DFT results

r²SCAN run on Cs5H4F (space group C2/m) (remark: without LO-TO splitting) finished: ω_max(Γ) = 667 1/cm
GGA-PBEsol run on monoclinic Ag₂Ga₂SSe₃ (space group C2), biaxially strained by +0.8% in the (001) plane (remark: without LO-TO splitting) finished: ω_max(Γ) = 326 1/cm
GGA-PBEsol run on tetragonal NaIn₃P₂Te₂ (space group P-4m2) (remark: without LO-TO splitting) finished: ω_max(Γ) = 304 1/cm
GGA-PBEsol run on HgZnS2 (space group R3m) (remark: without LO-TO splitting) finished: ω_max(Γ) = 324 1/cm
GGA-PBEsol run on cubic MgNiPtZn (space group F-43m) (remark: without LO-TO splitting) finished: ω_max(Γ) = 321 1/cm
r²SCAN run on rhombohedral CdZn₃Te₄ (space group R3m), uniaxial [11-20] strain of +3% (remark: without LO-TO splitting) finished: ω_max(Γ) = 191 1/cm
r2SCAN+D3(BJ) run on O1-NiO₂, uniaxial [1-100] strain of +0.8% (remark: without LO-TO splitting) finished: ω_max(Γ) = 679 1/cm
r²SCAN run on trigonal HfTaN (space group P3m1), at the lattice parameters of HfZrN (remark: without LO-TO splitting) finished: ω_max(Γ) = 435 1/cm